First-principles data

At the full matrix elements in PBEsol, on HSE06's bands level, corundum-type In$_{2}$O$_{3}$ (R$\bar{3}$c, rhombohedral) shows an electron mobility μ$_{e}$ (full matrix elements) of 490 cm²/Vs and a hole mobility calculated with full matrix elements of 4 cm²/Vs. According to full matrix elements in PBEsol, on HSE06's bands, Cu$_{2}$CdSiTe$_{2}$S$_{2}$ (C2, monoclinic) has an electron mobility μ$_{e}$ (full matrix elements) of 870 cm²/Vs. At the full matrix elements in PBEsol, on HSE06's bands level, Al$_{2}$S$_{3}$ (R$\bar{3}$c, rhombohedral) shows an electron mobility μ$_{e}$ (full matrix elements) of 140 cm²/Vs. At the full matrix elements in PBEsol, on HSE06's bands level, MgGa$_{2}$SnN$_{4}$ (I$\bar{4}$2m, tetragonal) shows an electron mobility μ$_{e}$ (full matrix elements) of 1700 cm²/Vs. At the full matrix elements in PBEsol, on HSE06's bands level, Sr$_{2}$GeSe$_{2}$S$_{2}$ (Ama2, orthorhombic) shows an electron mobility μ$_{e}$ (full matrix elements) of 38 cm²/Vs and a hole mobility calculated with full matrix elements of 9 cm²/Vs. At the full matrix elements in PBEsol, on HSE06's bands level, CdI2-type GeI2 (P-3m1) (carriers: electrons) shows an electron mobility μ$_{e}$ (full matrix elements) of 74 cm²/Vs. According to full matrix elements in PBEsol, on HSE06's bands, Ag$_{2}$WS$_{4}$ (I$\bar{4}$2m, tetragonal) has an electron mobility μ$_{e}$ (full matrix elements) of 150 cm²/Vs. According to full matrix elements in PBEsol, on HSE06's bands, chalcopyrite LiInTe$_{2}$ (carriers: electrons) has an electron mobility μ$_{e}$ (full matrix elements) of 300 cm²/Vs. At the full matrix elements in PBEsol, on HSE06's bands level, ordered In$_{0.5}$Al$_{0.5}$N (Pmc2$_{1}$, orthorhombic) shows an electron mobility μ$_{e}$ (full matrix elements) of 800 cm²/Vs. At the full matrix elements in PBEsol, on HSE06's bands level, BaAgP (P6$_{3}$/mmc, hexagonal) shows an electron mobility μ$_{e}$ (full matrix elements) of 96 cm²/Vs. According to full matrix elements in PBEsol, on HSE06's bands, BaSm$_{2}$PtO$_{5}$ (P4/mbm, tetragonal) has an electron mobility μ$_{e}$ (full matrix elements) of 28 cm²/Vs. According to full matrix elements in PBEsol, on HSE06's bands, Cd$_{2}$ZnS$_{3}$ (Imm2, orthorhombic) has an electron mobility μ$_{e}$ (full matrix elements) of 430 cm²/Vs.